First-principles data

DFT (r2SCAN) gives monoclinic Ga₂SeS₂ (space group Cc) (for T = 300 K) a 50% thermal conductivity accumulation frequency of 41 cm⁻¹ and a 90% thermal conductivity accumulation frequency of 78 cm⁻¹.
r²SCAN+rVV10 gives brannerite-type magnesium metavanadate (space group C2/m) (for T = 300 K) a 50% thermal conductivity accumulation frequency of 97 cm⁻¹ and a 90% thermal conductivity accumulation frequency of 376 cm⁻¹.
DFT (r2SCAN) gives rhombohedral holmium oxyfluoride (for T = 300 K) a 50% thermal conductivity accumulation frequency of 69 cm⁻¹ and a 90% thermal conductivity accumulation frequency of 189 cm⁻¹.
r²SCAN+rVV10 gives beta-zirconium nitride chloride (for T = 600 K) a 50% thermal conductivity accumulation frequency of 87 cm⁻¹ and a 90% thermal conductivity accumulation frequency of 209 cm⁻¹.
r²SCAN+rVV10 predicts that monoclinic SnIn₂CaTe₄ (space group P2/m) (for T = 300 K) has a 50% thermal conductivity accumulation frequency of 42 cm⁻¹ and a 90% thermal conductivity accumulation frequency of 75 cm⁻¹.
r²SCAN+rVV10 predicts that SrMn2Sb2 (space group P-3m1) (at 300 K) has a 50% thermal conductivity accumulation frequency of 50 cm⁻¹ and a 90% thermal conductivity accumulation frequency of 96 cm⁻¹.
r²SCAN+rVV10 predicts that rhombohedral magnesium gallium selenide (space group R-3m) (for T = 300 K) has a 50% thermal conductivity accumulation frequency of 55 cm⁻¹ and a 90% thermal conductivity accumulation frequency of 99 cm⁻¹.
DFT (r2SCAN) gives orthorhombic ZrSr₂O₄ (space group Pbam) (for T = 300 K) a 50% thermal conductivity accumulation frequency of 69 cm⁻¹ and a 90% thermal conductivity accumulation frequency of 203 cm⁻¹.